{"formula": "In3GaSe4", "sg": "No. 8", "case": "freestanding sheet, 2 layers", "xc": "DFT (LDA)", "hole eff. mass (directional harmonic avg.) [m_e]": 2.336}
{"formula": "GaAl3P4", "sg": "Amm2", "case": "neutral P vacancy (next to 4 Al), 32-atom cell", "xc": "r²SCANh", "calculated widest DOS gap near the Fermi level EF [eV]": 1.153, "calculated energy gap between occupied and unoccupied states [eV]": 0.552, "net spin magnetisation per cell [Bohr magnetons]": 1, "max. atomic spin moment ms [Bohr magnetons]": 0.090}
{"formula": "CaY2ZrP4", "sg": "No. 10", "case": "neutral Zr-on-Ca antisite defect (Zr_Ca), 32-atom cell, from the pure elements", "xc": "hybrid DFT (HSE06)", "remark": "doubtful: it includes the strain energy of another functional's geometry", "formation enthalpy [eV]": -1.21}
{"formula": "Y2AgAl8", "sg": "Cmmm", "xc": "MS-PBEl", "mean density of states in a window of roughly ±0.4 eV centred on EF [states/eV per atom]": 0.342}
{"formula": "HfPt4S4Se6", "sg": "Cm", "xc": "rVV10", "calculated smallest direct gap [eV]": 0.611}
{"formula": "In6GaAs7", "sg": "No. 8", "case": "Pb atom occupying an In lattice site (Pb_In) (site 6 of 6), 1 in 18", "xc": "r²SCAN+rVV10+SOC", "remark": "doubtful", "substitutional energy [eV]": 1.36}
{"formula": "Ta6Ru5Rh", "sg": "No. 12", "xc": "r²SCAN+SOC", "remark": "doubtful: it includes the strain energy of another functional's geometry", "formation energy [eV/atom]": -0.43}
{"formula": "Ca4Pd4AsP3", "sg": "No. 42", "xc": "DFT (r2SCAN)", "mean bond length at the P site for 3-fold coordination [Å]": 2.349}
{"formula": "CaZn4Al2", "sg": "No. 139", "case": "neutral N at an interstitial site (N_i), 28-atom cell, from the pure elements", "xc": "MS-PBEl", "remark": "doubtful: it includes the strain energy of another functional's geometry", "formation enthalpy [eV]": 0.20}
{"formula": "NbIr", "sg": "No. 51", "case": "(100) surface, 6.8 Å film", "xc": "r²SCAN+SOC", "remark": "doubtful: it includes the strain energy of another functional's geometry", "surface energy per unit area [J/m2]": 2.49}
{"formula": "LuPb2", "sg": "No. 139", "case": "(100) surface, 7.7 Å film", "xc": "DFT (PBEsol)", "surface energy per unit area [J/m2]": 0.89}
{"formula": "Ba2LaPd4Sn3", "sg": "No. 21", "case": "Sr atom occupying a Ba lattice site (Sr_Ba), 1 in 6", "xc": "DFT (r2SCAN)", "a-axis lattice constant [Å]": 6.790, "b-axis length [Å]": 6.804, "c-axis length [Å]": 11.12, "⟨dNN⟩ (dopant site, 17-fold coordination) [Å]": 3.654, "relative variation of the volume per atom [%]": -0.615}
{"formula": "Ga5PSb4", "sg": "No. 44", "case": "(100) surface, 4.2 Å film", "xc": "DFT (r2SCAN)", "surface energy per unit area [J/m2]": 0.47}
{"formula": "Zn2SSe", "sg": "No. 6", "xc": "DD-RSH-CAM", "calculated widest DOS gap near the Fermi level EF [eV]": 3.328, "calculated energy gap between occupied and unoccupied states [eV]": 3.328}
{"formula": "B4PAsSb2", "sg": "No. 121", "case": "neutral Sb monovacancy (V_Sb), 32-atom cell, from the pure elements", "xc": "MS0", "remark": "doubtful: it includes the strain energy of another functional's geometry", "formation enthalpy [eV]": 4.58}
{"formula": "MgAg5Zn2", "sg": "No. 140", "case": "neutral Zn-on-Mg antisite defect (Zn_Mg), 32-atom cell, from the pure elements", "xc": "DFT (PBEsol)", "formation enthalpy [eV]": 0.34}